DFT results

Q: What does DFT-PBE give for BaSrSbVO6 (space group Pm)?
A: The average nearest-neighbor distance around Ba (CN = 7) is 2.731 Å and the average nearest-neighbor distance around Sr (CN = 7) is 2.696 Å.